a-InGaZnO4 (cooling rate 270 K/ps), O vacancy (charge +1; the missing O was bonded to 3 In and 1 Ga; nearest metals In at 1.5 Å, In at 2.1 Å, In at 2.4 Å, Ga at 2.8 Å and In at 3.6 Å) / HSE06 on r2SCAN geometries (remark: not checked against measurements; a learned potential made the glass; this form is never the stable one in HSE06) / standard deviation of the whole ESR pattern from In, Ga and H hyperfine splittings: 247.7 mT / standard deviation of the whole ESR pattern from In, Ga and H hyperfine splittings (without the nucleus that adds most): 122.2 mT / participation ratio of the spin (as a share of a cell of about 170 atoms): 0.042